Calculated properties

| Compound | System | Method | Remark | Result |
|---|---|---|---|---|
| the gas-phase oxygen transfer MoCp(CO)(NO) + N2O → MoOCp(CO)(NO) + N2 | - | CCSD(T)//ωB97X-D3(BJ) (ωB97X-V for some structures) | the same calculation in ωB97M-V missed its lab check on transition metals' reaction enthalpies | reaction enthalpy at 298 K -309.9 kJ/mol |
| the gas-phase ligand exchange SiHCl3 + Ga(CH3)3 → SiCl3CH3 + GaH(CH3)2 | - | CCSD(T)//ωB97X-D3(BJ) | not checked against measurements | reaction enthalpy at 298 K -24.7 kJ/mol |
| gas-phase insertion pathway from MoO2Br2 + SiHCl to MoO2(SiHBrCl)Br | - | r2SCAN-D4//ωB97X-D3(BJ) | the same calculation in ωB97M-V missed its lab check on transition metals' reaction enthalpies; a species has a lower, rearranged form | reaction enthalpy at 298 K -167.5 kJ/mol |
| O-transfer channel of the gas-phase Ir(CH2CHCH2)(CO)3 + N2O reaction leading to IrO(CH2CHCH2)(CO)3 + N2 | - | PBE0-D3(BJ)//ωB97X-D3(BJ) | the same calculation in ωB97M-V missed its lab check on transition metals' reaction enthalpies; a species has a lower, rearranged form | reaction enthalpy at 298 K 37.8 kJ/mol |
| protolytic elimination of HCl from MoOCl2I2 + HI to form MoOClI3 in the gas phase | - | r2SCAN-D4//ωB97X-D3(BJ) | the same calculation in ωB97M-V missed its lab check on transition metals' reaction enthalpies | reaction enthalpy at 298 K -3.1 kJ/mol |
| vapor-phase conversion of Ir(CH2CHCH2)(CO)2 into IrH(CH2CHCH2)(CH3O)(CO)2 via CH3OH oxidative addition | - | r2SCAN-D4//ωB97X-D3(BJ) | the same calculation in ωB97M-V missed its lab check on transition metals' reaction enthalpies | reaction enthalpy at 298 K 5.5 kJ/mol |
| protolytic elimination of HBr from MoH(O)2Br + H2 to form MoH2(O)2 in the gas phase | - | ωB97M-V//ωB97X-D3(BJ) | this method missed its lab check on transition metals' reaction enthalpies | reaction enthalpy at 298 K 136.2 kJ/mol; Gibbs energy of reaction at 100 °C and 1 bar 130.0 kJ/mol; Gibbs energy of reaction at 200 °C and 1 bar 128.6 kJ/mol; Gibbs energy of reaction at 300 °C and 1 bar 127.5 kJ/mol; Gibbs energy of reaction at 400 °C and 1 bar 126.5 kJ/mol |
| the gas-phase oxidative addition Ir(hfac)(CO) + SiH2Cl2 → Ir(SiH2Cl)(hfac)Cl(CO) | hfac: hexafluoroacetylacetonate | ωB97M-V//ωB97X-D3(BJ) | this method missed its lab check on transition metals' reaction enthalpies | reaction enthalpy at 298 K -184.9 kJ/mol; Gibbs energy of reaction at 100 °C and 1 bar -118.1 kJ/mol; Gibbs energy of reaction at 200 °C and 1 bar -99.2 kJ/mol; Gibbs energy of reaction at 300 °C and 1 bar -80.4 kJ/mol; Gibbs energy of reaction at 400 °C and 1 bar -61.6 kJ/mol |
| the gas-phase ligand exchange Ta((CH3)3CN)(N(CH3)2)3 + BH3 → TaH((CH3)3CN)(N(CH3)2)2 + BH2N(CH3)2 | - | PBE0-D3(BJ)//ωB97X-D3(BJ) | not checked against measurements | reaction enthalpy at 298 K -80.1 kJ/mol |
| gas-phase protolysis SiCl(CH3)3 + CH3C(O)OH → SiCl(CH3)2(OC(CH3)(O)) + CH4 | - | r2SCAN-D4//ωB97X-D3(BJ) | - | reaction enthalpy at 298 K -101.1 kJ/mol |
| exchange reaction Hf(CH3O)(CH3)3(g) + Al(CH3)3(g) → Hf(CH3)4(g) + Al(CH3O)(CH3)2(g) | - | CCSD(T)//ωB97X-D3(BJ) | not checked against measurements | reaction enthalpy at 298 K 57.2 kJ/mol |
| protolytic elimination of CH3OH from TaH(CH3O)4 + H2 to form TaH2(CH3O)3 in the gas phase | - | r2SCAN-D4//ωB97X-D3(BJ) | the same calculation in ωB97M-V missed its lab check on transition metals' reaction enthalpies | reaction enthalpy at 298 K 149.9 kJ/mol |
| vapor-phase conversion of RhH(CO)3 into RhH2F(CO)3 via HF oxidative addition | - | ωB97M-V//ωB97X-D3(BJ) | this method missed its lab check on transition metals' reaction enthalpies | reaction enthalpy at 298 K 47.3 kJ/mol; Gibbs energy of reaction at 100 °C and 1 bar 99.0 kJ/mol; Gibbs energy of reaction at 200 °C and 1 bar 113.1 kJ/mol; Gibbs energy of reaction at 300 °C and 1 bar 127.2 kJ/mol; Gibbs energy of reaction at 400 °C and 1 bar 141.3 kJ/mol |
| exchange reaction MoOF4(g) + SiH2I2(g) → MoOF3I(g) + SiH2FI(g) | - | ωB97M-V//ωB97X-D3(BJ) | not checked against measurements | reaction enthalpy at 298 K -26.5 kJ/mol; Gibbs energy of reaction at 100 °C and 1 bar -33.5 kJ/mol; Gibbs energy of reaction at 200 °C and 1 bar -35.4 kJ/mol; Gibbs energy of reaction at 300 °C and 1 bar -37.4 kJ/mol; Gibbs energy of reaction at 400 °C and 1 bar -39.3 kJ/mol |
| the gas-phase ligand exchange MoOCl4 + GeH4 → MoH(O)Cl3 + GeH3Cl | - | PW6B95-D3(BJ)//ωB97X-D3(BJ) | not checked against measurements | reaction enthalpy at 298 K -11.0 kJ/mol |
| formation of SiH3N(CH2)(CH3) and HF from SiH3N(CH3)2 and a free F atom via gas-phase abstraction | - | CCSD(T)//ωB97X-D3(BJ) | - | reaction enthalpy at 298 K -182.7 kJ/mol |
| protolytic cleavage of a ligand from Al(CH3)2Cl by CH3C(O)OH yielding Al(CH3C(O)O)(CH3)2 and HCl in the gas phase | - | ωB97M-V//ωB97X-D3(BJ) | - | reaction enthalpy at 298 K -48.1 kJ/mol; Gibbs energy of reaction at 100 °C and 1 bar -31.7 kJ/mol; Gibbs energy of reaction at 200 °C and 1 bar -27.5 kJ/mol; Gibbs energy of reaction at 300 °C and 1 bar -23.4 kJ/mol; Gibbs energy of reaction at 400 °C and 1 bar -19.5 kJ/mol |
| vapor-phase conversion of RuCl2(CO)2 into RuH(SiHCl2)Cl2(CO)2 via SiH2Cl2 oxidative addition | - | PBE0-D3(BJ)//ωB97X-D3(BJ) | the same calculation in ωB97M-V missed its lab check on transition metals' reaction enthalpies; a species has a lower, rearranged form; a species has a lower isomer | reaction enthalpy at 298 K -45.5 kJ/mol |
| gas-phase protolysis Pt(MeCp)(CH3)3 + CH3C(O)OH → Pt(CH3C(O)O)(MeCp)(CH3)2 + CH4 | - | ωB97M-V//ωB97X-D3(BJ) | this method missed its lab check on transition metals' reaction enthalpies | reaction enthalpy at 298 K -22.5 kJ/mol; Gibbs energy of reaction at 100 °C and 1 bar -6.0 kJ/mol; Gibbs energy of reaction at 200 °C and 1 bar -1.6 kJ/mol; Gibbs energy of reaction at 300 °C and 1 bar 2.9 kJ/mol; Gibbs energy of reaction at 400 °C and 1 bar 7.3 kJ/mol |
| gas-phase protolysis MnCp2 + HI → MnCpI + CpH | - | PW6B95-D3(BJ)//ωB97X-D3(BJ) | the same calculation in ωB97M-V missed its lab check on transition metals' reaction enthalpies; a ground state's spin is unsure | reaction enthalpy at 298 K -62.1 kJ/mol |
| protolytic elimination of HF from Ti(OH)F3 + H2O to form Ti(OH)2F2 in the gas phase | - | ωB97M-V//ωB97X-D3(BJ) | this method missed its lab check on transition metals' reaction enthalpies | reaction enthalpy at 298 K 42.9 kJ/mol; Gibbs energy of reaction at 100 °C and 1 bar 41.4 kJ/mol; Gibbs energy of reaction at 200 °C and 1 bar 40.8 kJ/mol; Gibbs energy of reaction at 300 °C and 1 bar 40.0 kJ/mol; Gibbs energy of reaction at 400 °C and 1 bar 39.0 kJ/mol |
| protolytic cleavage of a ligand from Rh(CH2CHCH2)(CO)2 by CH3C(O)OH yielding Rh(CH3C(O)O)(CO)2 and CH3CHCH2 in the gas phase | - | ωB97M-V//ωB97X-D3(BJ) | this method missed its lab check on transition metals' reaction enthalpies | reaction enthalpy at 298 K -11.3 kJ/mol; Gibbs energy of reaction at 100 °C and 1 bar -11.4 kJ/mol; Gibbs energy of reaction at 200 °C and 1 bar -11.2 kJ/mol; Gibbs energy of reaction at 300 °C and 1 bar -10.9 kJ/mol; Gibbs energy of reaction at 400 °C and 1 bar -10.6 kJ/mol |
| reaction VOCl3(g) + SiHCl3(g) → VO(SiCl3)Cl2(g) + HCl(g) | - | r2SCAN-D4//ωB97X-D3(BJ) | not checked against measurements; a species has a lower, rearranged form | reaction enthalpy at 298 K 125.3 kJ/mol |
| exchange reaction AlH2F(g) + SiH4(g) → AlH3(g) + SiH3F(g) | - | ωB97M-V//ωB97X-D3(BJ) | not checked against measurements | reaction enthalpy at 298 K 63.9 kJ/mol; Gibbs energy of reaction at 100 °C and 1 bar 63.9 kJ/mol; Gibbs energy of reaction at 200 °C and 1 bar 63.9 kJ/mol; Gibbs energy of reaction at 300 °C and 1 bar 63.9 kJ/mol; Gibbs energy of reaction at 400 °C and 1 bar 63.8 kJ/mol |
| gas-phase insertion pathway from Ti(CH3)Cl3 + SiF2 to Ti(SiF2CH3)Cl3 | - | ωB97M-V//ωB97X-D3(BJ) | this method missed its lab check on transition metals' reaction enthalpies | reaction enthalpy at 298 K -126.6 kJ/mol; Gibbs energy of reaction at 100 °C and 1 bar -64.9 kJ/mol; Gibbs energy of reaction at 200 °C and 1 bar -46.9 kJ/mol; Gibbs energy of reaction at 300 °C and 1 bar -28.7 kJ/mol; Gibbs energy of reaction at 400 °C and 1 bar -10.5 kJ/mol |
| the gas-phase protolysis ReF6 + HCOOH → Re(HCOO)F5 + HF | - | r2SCAN-D4//ωB97X-D3(BJ) | the same calculation in ωB97M-V missed its lab check on transition metals' reaction enthalpies; strong spin-orbit coupling is left out | reaction enthalpy at 298 K 24.6 kJ/mol |
| the gas-phase ligand exchange InH2Cl + BH3 → InH3 + BH2Cl | - | ωB97M-V//ωB97X-D3(BJ) | not checked against measurements | reaction enthalpy at 298 K 24.2 kJ/mol; Gibbs energy of reaction at 100 °C and 1 bar 24.5 kJ/mol; Gibbs energy of reaction at 200 °C and 1 bar 24.7 kJ/mol; Gibbs energy of reaction at 300 °C and 1 bar 24.9 kJ/mol; Gibbs energy of reaction at 400 °C and 1 bar 25.1 kJ/mol |
| protolytic elimination of C2H6 from Ga(C2H5)3 + CH3SH to form Ga(C2H5)2(CH3S) in the gas phase | - | ωB97M-V//ωB97X-D3(BJ) | - | reaction enthalpy at 298 K -114.3 kJ/mol; Gibbs energy of reaction at 100 °C and 1 bar -109.3 kJ/mol; Gibbs energy of reaction at 200 °C and 1 bar -107.8 kJ/mol; Gibbs energy of reaction at 300 °C and 1 bar -106.1 kJ/mol; Gibbs energy of reaction at 400 °C and 1 bar -104.3 kJ/mol |
| formation of B(CH2)(CH3)2 and NH3 from B(CH3)3 and NH2 via gas-phase abstraction | - | PBE0-D3(BJ)//ωB97X-D3(BJ) | - | reaction enthalpy at 298 K -45.2 kJ/mol |
| gas-phase reaction Ru(cod)(CO)2 + CH4 → RuH(CH3)(cod)(CO)2 | cod: 1,5-cyclooctadiene | PBE0-D3(BJ)//ωB97X-D3(BJ) | the same calculation in ωB97M-V missed its lab check on transition metals' reaction enthalpies | reaction enthalpy at 298 K 4.1 kJ/mol |
| exchange reaction GaHF2(g) + SiH4(g) → GaH2F(g) + SiH3F(g) | - | PW6B95-D3(BJ)//ωB97X-D3(BJ) | not checked against measurements | reaction enthalpy at 298 K -34.9 kJ/mol |
| protolytic elimination of HBr from TiBr3I + HI to form TiBr2I2 in the gas phase | - | r2SCAN-D4//ωB97X-D3(BJ) | the same calculation in ωB97M-V missed its lab check on transition metals' reaction enthalpies | reaction enthalpy at 298 K 11.1 kJ/mol |